First-principles data

* the gas-phase ion-pair formation e⁻ + Al(NMe2)3 → Al(NMe2)2⁺ + NMe2⁻ + e⁻: B2GP-PLYP-D3(BJ)//ωB97X-D3(BJ) (remark: not checked against measurements) reaction threshold energy from thermochemistry at 0 K 9.71 eV
* gas-phase dissociative electron attachment e⁻ + WOCl4(OMe2) → WCl4(OMe2) + O⁻: ωB97M-V//ωB97X-D3(BJ) (remark: not checked against measurements) reaction threshold energy from thermochemistry at 0 K 4.22 eV
* dissociative attachment process e + ReO3H → H + ReO3⁻ in the gas phase: CCSD(T)//ωB97X-D3(BJ) (remark: not checked against measurements; some of this molecule's thresholds have a large triples correction) reaction threshold energy from thermochemistry at 0 K -0.03 eV
* the gas-phase dissociative ionization e⁻ + YCl2Br → YClBr + Cl⁺ + 2 e⁻: CCSD(T)//ωB97X-D3(BJ) (remark: not checked against measurements) reaction threshold energy from thermochemistry at 0 K 18.21 eV
* gas-phase DEA pathway of Sn(SiH3)4 with Sn(SiH3)3⁻ as the ionic fragment and SiH3 as the neutral fragment: B2GP-PLYP-D3(BJ)//ωB97X-D3(BJ) (remark: not checked against measurements) reaction threshold energy from thermochemistry at 0 K 0.21 eV
* gas-phase dissociative electron attachment e⁻ + Hguan → (CH3)2NC(NH)NCH(CH3)2⁻ + iPr, parent molecule: N,N'-diisopropyl-N'',N''-dimethylguanidine: B2GP-PLYP-D3(BJ)//ωB97X-D3(BJ) (remark: not checked against measurements) reaction threshold energy from thermochemistry at 0 K 1.21 eV
* the gas-phase dissociative ionization e⁻ + FeCpMe(CO) → FeMe(CO)⁺ + Cp + 2 e⁻: r2SCAN-D4//ωB97X-D3(BJ) (remark: not checked against measurements) reaction threshold energy from thermochemistry at 0 K 10.92 eV
* gas-phase ion-pair formation e⁻ + Ni(CO)2(NCMe) → Ni(CO)2⁻ + MeCN⁺ + e⁻, NCMe: acetonitrile: PBE0-D3(BJ)//ωB97X-D3(BJ) (remark: not checked against measurements; the double hybrid and the other functionals disagree) reaction threshold energy from thermochemistry at 0 K 12.12 eV
* gas-phase electron-impact dissociative ionization AsH(NH2) + e⁻ → H⁺ + As(NH2) + 2e⁻: ωB97M-V//ωB97X-D3(BJ) (remark: not checked against measurements; a ground state's spin is unsure) reaction threshold energy from thermochemistry at 0 K 16.35 eV
* EI fragmentation Te(CF3)Cl + e⁻ → [CF3]⁺ + TeCl + 2e⁻ (gas phase): B2GP-PLYP-D3(BJ)//ωB97X-D3(BJ) (remark: not checked against measurements) reaction threshold energy from thermochemistry at 0 K 11.06 eV
* dissociative electron ionisation of an isolated WCl3(OH) molecule into WCl3⁺, neutral OH and 2 outgoing electrons: r2SCAN-D4//ωB97X-D3(BJ) (remark: not checked against measurements; a ground state's spin is unsure) reaction threshold energy from thermochemistry at 0 K 12.30 eV
* gas-phase dissociative ionization e⁻ + CH2NHMe → CH2=NH⁺ + CH3 + 2 e⁻, parent molecule: methylaminomethyl radical: ωB97M-V//ωB97X-D3(BJ) (remark: not checked against measurements) reaction threshold energy from thermochemistry at 0 K 10.70 eV